{"formula": "tantalum diboride", "sg": "P6/mmm", "case": "Cl bound to the Ta vacancy, 10 B and 2 Ta around the chlorine atom", "xc": "r2SCAN+rVV10 on rescaled r2SCAN geometries", "remark": "not checked against measurements; the real crystal is probably full of vacancies, unlike this ideal one; the small cell strains the interstitial, raising its energy", "interstitial Cl–vacancy binding energy without zero-point correction (positive = attractive) [eV]": 4.48, "E_b(Cl–vacancy) for interstitial Cl (positive = bound, incl. r²SCAN ZPE) [eV]": 4.52}